Simulation summary

r2SCAN predicts that CoVO4(100) (space group C2/m, #12) (5.5 Å slab) has a calculated lowest direct bandgap of 1.242 eV. vdW-DF-cx gives the point defect V_Rb^{×} in RbTlS (space group C2/m, #12) (relative to the pure elements, supercell of 36 atoms) (remark: doubtful: it includes the strain energy of another functional's geometry) a ΔEf of 2.81 eV. r²SCAN+SOC gives the point defect Se_Te in Sc2AsTe (space group R-3m, #166) (substitution level 1/7) an electronic density of states near the Fermi level (within about 0.4 eV) of 0.448 states/eV per atom. rVV10 gives the point defect N_i^{×} in 1T-platinum diselenide (space group P-3m1, #164) (Se-rich case, periodic cell with 27 atoms) a ΔEf of 2.87 eV. HSE06 gives RbLi2YCl6(11-20) (space group R-3, #148) (13.0 Å slab) an E_surf of 0.19 J/m2. PBEsol predicts that Na substituting for Si in CsCl-type RuSi (space group Pm-3m) (1 in 16) has a substitutional energy of 2.24 eV. HSE06 predicts that Hf4CoAg(110) (space group P4/mmm, #123) (6.7 Å slab) has an electronic density of states near the Fermi level (within about 0.2 eV) of 0.691 states/eV per atom, a spin polarisation in the vicinity of the Fermi level of 10.24 % and a largest atomic spin magnetic moment of 1.720 μB. PBEsol gives a neutral Ag-on-Pd antisite in PdAg3 (space group P63/mmc) (24-atom cell) an electronic density of states near the Fermi level (within about 0.4 eV) of 0.263 states/eV per atom. LDA gives SrIr2In2(100) (space group I4/mmm, #139) (9.0 Å slab) a work function Φ of 3.95 eV. HSE06 gives K4ThO4(010) (space group C2/m, #12) (7.5 Å slab) an ionisation energy of 3.39 eV. BLYP predicts that the (10-10) surface of Sc2TiB6 (space group P6/mmm) (18.5 Å film) (remark: doubtful: it includes the strain energy of another functional's geometry) has an E_surf of 2.33 J/m2. optB88-vdW gives Pd3Se2(0001) (space group R32, #155) (10.4 Å slab) a work function Φ of 5.24 eV. BEEF-vdW predicts that SrLa3Rh8 (space group R3m, #160) has an electronic density of states near the Fermi level (within about 0.4 eV) of 0.812 states/eV per atom. HSE06 predicts that CoPd3Ni3 (space group Imm2) has a magnetic moment per atom of 0.83 μB per atom. r²SCAN+rVV10 predicts that a neutral Fe vacancy in Sr3Fe2SnO9 (space group P-3) (45-atom cell) has an electronic density of states near the Fermi level (within about 0.4 eV) of 0.151 states/eV per atom, a spin polarisation in the vicinity of the Fermi level of 28.32 %, a cell spin magnetic moment of 16.01 μB and a largest atomic spin magnetic moment of 2.935 μB. r2SCAN gives the point defect V_N^{×} (site 3 of 3) in Mg2MnGaN4 (space group Pmn2_1, #31) (32 atoms/cell) a cell spin magnetic moment of 9 μB and a largest atomic spin magnetic moment of 2.334 μB.